DFT results

compound; case; functional; remark; thermodynamic charge-state transition energy (+1/0) measured from the valence band top of 4H-SiC [eV]; thermodynamic charge-state transition energy (0/-1) measured from the valence band top of 4H-SiC [eV]
threefold-coordinated Si atom with one dangling bond and three C neighbours, near the interface between SiO2 and 4H-SiC(11-20); distance 0.8 Å from interface 1 into 4H-SiC; r²SCAN; "one site in one model; the same calculation in HSE06 failed its lab check"; 1.11; 2.42